{"formula": "orthorhombic dicadmium stannate", "case": "biaxially strained by +2.4% in the (100) plane", "xc": "MACE-MPA-0 (machine-learned potential)", "lowest optical phonon frequency at Γ (imaginary shown as negative) [1/cm]": 58.64}
{"formula": "Ba₂SrMgZn₂Se₆", "sg": "C2/m", "xc": "DFT-PBEsol", "direction-averaged hole mass mh (harmonic mean) [m₀]": 0.515, "Hill-averaged shear modulus GH [GPa]": 20.84, "Hill-averaged Young's modulus [GPa]": 51.26, "Poisson's ratio (Hill)": 0.230, "vL (polycrystal) [km/s]": 3.402}
{"formula": "SrYIr₄", "sg": "F4̄3m", "xc": "N12-SX", "density of states within about 0.2 eV of the Fermi energy [states/eV per atom]": 0.632}
{"formula": "BaMg2Sb2O8", "sg": "R-3", "case": "on the lattice of BaMg2As2O8", "xc": "GW (G0W0 from HSE06)", "calculated band-gap energy [eV]": 5.20}